Crystal & Space group & System & Theory & a [angstrom] & b lattice parameter [angstrom] & Cell length c [angstrom] & Average of the 6 shortest interatomic distances from the doping site [angstrom] & Atomic volume change ΔΩ/Ω_0 [%] \\
\hline
HfZr7N8 & C2/m & Pb substituting for Zr (site 2 of 4), 1 in 14 & r2SCAN & 11.30 & 6.542 & 5.658 & 2.481 & 2.635 \\